Ti4Ge3Si (P21/m), at 300 K by DFT (r2SCAN) → median free path (heat carriers) 62 nm, median speed (heat carriers) 3.3 km/s, median lifetime (heat carriers) 16 ps
rhombohedral LiMoO2 (#166), evaluated at temperature T = 300 K by r2SCAN+U → median free path (heat carriers) 7.2 nm, median speed (heat carriers) 3.4 km/s, median lifetime (heat carriers) 2.0 ps